Computed values

crystal	space group	system	method	result
Mg₂TeS	Cm, No. 8	-	GGA-PBEsol	ΔH_f -1.09 eV per atom
MnCo	Pm-3m, No. 221	+2.4% (110) biaxial strain	MACE-MPA-0 (machine-learned potential)	strain energy 15.02 meV per atom; mean in-plane stress (negative in compression) 7.986 GPa